DFT results

At the DFT-HSE06 level, monoclinic Ag$_{2}$CdGeTe$_{3}$Se (Cm, no. 8) (remark: doubtful: it includes the strain energy of another functional's geometry) shows an Ag$_{2}$CdGeTe$_{4}$–Ag$_{2}$CdGeSe$_{4}$ mixing energy (I$\bar{4}$2m endmembers as reference) of 6.698 meV/atom.